Computed values

r²SCAN run on LaAgW2O8 in C2/m, monoclinic, (110) surface, outermost layer O, subsurface O and LaAgO2 finished: γ_surf = 0.50 J/m²
HSE06 run on CdAl4P4Se in R3m, rhombohedral, (11-20) surface, outermost layer CdAl4P4Se, subsurface CdAl4P4Se, from the bulk band edges finished: EA = 3.76 eV